First-principles data

Compound & Theory & Remark & Hopping activation energy on the upper side of the step, on the terrace [eV] & E$_{a}$ for hopping along the step foot [eV] & Step-descent barrier by hopping, from the upper step edge [eV] & ΔE$_{ES}$ for the hopping mechanism, E$_{TS}$(descent) − E$_{TS}$(terrace) [eV] \\
\hline
lone Ag adatom on stepped Os(0001) at the B step (triangular microfacet) & RPBE & the same calculation in r2SCAN+rVV10 missed its lab check on barriers & 0.071 & 0.312 & 0.349 & 0.253 \\